C40 NbSi2(0001) / 7 atomic planes of N-terminated rock-salt TiN(111) / C40 NbSi2(0001) junction, listed from the bottom up, matched at 3:7:3 surface cells, strained by up to 3.3%, each crystal's close-packed rows turned from the last one's by 17° then 17° | r²SCAN + Landauer transport (remark: this method missed its lab check on sharp joins of pure metals; an idealized interface) | specific resistance 5.39 fΩ m² | mean electron reflection probability 65.6 % | Landauer conductance per area 0.1218 ×10¹⁵ S/m²